Computed values

Calculations on PbAl2 (Immm) with PET-MAD-S 1.6 (machine-learned potential) yield a volume per atom of 21.7 Å³/atom.

With WC, we obtain for ZrSiC2 (P3m1, #156) an orientationally averaged effective hole mass (harmonic average) of 0.727 m_0.

Calculations on Sn3GeTe3Se (R3m) (-3% biaxial strain in the (0001) plane) with PET-OMat-S (machine-learned potential) yield a volume per atom of 31.0 Å³/atom.

With DFT (PBEsol), we obtain for a sheet of WMoS2Te2 an ionisation energy of 5.10 eV.

Calculations on α-CuInSe2 (+2.25% [110] uniaxial strain, lateral dimensions fixed) with HSEsol yield a calculated lowest direct bandgap of 0.473 eV. Measurements on unstrained CuInSe2 (chalcopyrite, I-42d) find a band gap of 1.05 eV (direct).

With DFT (LDA), we obtain for SbGaSe2Te (R3m, #160) (remark: doubtful: it includes the strain energy of another functional's geometry) a formation energy per atom of -0.24 eV per atom.

With DFT (PBEsol), we obtain for wurtzite AlN (P63mc) a wavenumber of the lowest-lying optical phonon at the Brillouin zone centre (negative if imaginary) of 235.7 1/cm, an average high-frequency dielectric constant of 4.531, a mean long-wavelength refractive index of 2.129 and a Δn (n_e − n_o) of 0.054. Measurements on it find an electronic permittivity of 4.6 and a refractive index of 2.1 (wurtzite, at 555 nm, 300 K).

With rev-vdW-DF2, we obtain for WMo3S4Te4 (Pm) (+1.5% biaxial strain in the (001) plane) an orientationally averaged effective hole mass (harmonic average) of 1.056 m_0, a strain energy of 5.652 meV per atom and an average of the two in-plane principal stresses (tension taken as positive) of 2.826 GPa.

Calculations on LiCd (Fd-3m) (on the lattice of LiAl) with DFT (LDA) yield a near-Fermi-level density of states (DOS, window half-width ≈ 0.2 eV) of 0.285 states/eV per atom and an average electron speed at the Fermi level of 11.24 10⁵ m/s.

Calculations on In5Ga3 (C2/m, #12) with SevenNet-0 (machine-learned potential) (remark: doubtful) yield a Hill shear modulus of 2.49 GPa, a Hill Young's modulus E_H of 7.30 GPa, a Poisson's ratio (Voigt–Reuss–Hill average) of 0.464, a polycrystalline longitudinal sound velocity of 2.396 km s⁻¹, a polycrystalline transverse sound velocity of 0.617 km s⁻¹ and a θ_D from the mean sound velocity of 71.88 K.

With DFT (PBEsol), we obtain for YP (Fm-3m) a Poisson's ratio (Voigt–Reuss–Hill average) of 0.225, a polycrystalline longitudinal sound velocity of 6.203 km s⁻¹, a polycrystalline transverse sound velocity of 3.695 km s⁻¹ and a θ_D from the mean sound velocity of 434.6 K.

Calculations on NaGdGa6 (P4/mmm) (-1.5% biaxial strain in the (110) plane) with CHGNet 0.3.0 (machine-learned potential) yield a strain energy of 0.794 meV per atom and an average of the two in-plane principal stresses (tension taken as positive) of -0.462 GPa.

Calculations on Ga3As2Sb (Cm, #8) (-0.8% uniaxial deformation along [001]) with DFT (PBE) yield a calculated E_gap of 0.00 eV.

With DFT (LDA), we obtain for fcc Cu a near-Fermi-level density of states (DOS, window half-width ≈ 0.2 eV) of 0.287 states/eV per atom, an average electron speed at the Fermi level of 11.18 10⁵ m/s, a Hill shear modulus of 63.82 GPa, a Hill Young's modulus E_H of 172.1 GPa, a single-crystal elastic constant C11 of 232.9 GPa and a single-crystal elastic constant C12 of 167.6 GPa. Experimentally, it has a shear modulus of 45 GPa (approximate), a Young's modulus of 129.8 GPa (isotropic), a C11 of 170 GPa (fcc) and a C12 of 121.4 GPa (A1, single crystal, 298 K, adiabatic).

Calculations on In3Ga2Al3N8 (Pm) with AM05 (remark: doubtful: it includes the strain energy of another functional's geometry) yield a formation energy per atom of -0.55 eV per atom.

Calculations on Rh (Fm-3m) (at 5 GPa) with WC yield a near-Fermi-level density of states (DOS, window half-width ≈ 0.2 eV) of 1.271 states/eV per atom and an average electron speed at the Fermi level of 6.249 10⁵ m/s.